| Compound | Symmetry | Method | Remark | Magnetization M [μ_B/atom] |
|---|---|---|---|---|
| In2Al4As6H | P1 | r²SCAN+rVV10 | - | 0.00 |
| BaAg₂₃CdNi₇F₄₈ | #2 | r²SCAN+U | - | 0.09 |
| CsSc₃HfGeN₃ | #63 | DFT-r2SCAN | the magnetic order is undecided | 0.04 |
| magnesium indium nitride (MgIn₂N₂) | #166 | DFT-r2SCAN | - | 0.00 |
| cesium gallium fluoride (CsGaF₃) | #225 | r²SCAN+rVV10 | - | 0.00 |
| CaZnMn2N4 | R3m | DFT-r2SCAN | - | 0.00 |
| bismuth aluminum oxide (BiAlO₃) | #62 | DFT-HSE06 | - | 0.00 |
| (H₃O)PbFe₅(HSO₄)₆(SO₄)₆ | #1 | r²SCAN+U+rVV10 | the magnetic order is undecided | 0.07 |